Simulation summary

HISS gives interstitial O near the interface of amorphous Al2O3 on bixbyite In2O3(001) (0.0 Å into the amorphous Al2O3 from interface 2, bonded to 2 Al + 1 O at charge +2, bonded to 4 In at charge -2) (remark: one site in one model; one charge is only metastable; its depth differs with its charge; the same calculation in HSE06 missed its lab check) a transition level above valence band of bixbyite In2O3 (0/-1) of 3.72 eV.